First-principles data

WVNbZr in F-43m / DFT (r2SCAN) / cell volume per atom: 17.1 Å^3/atom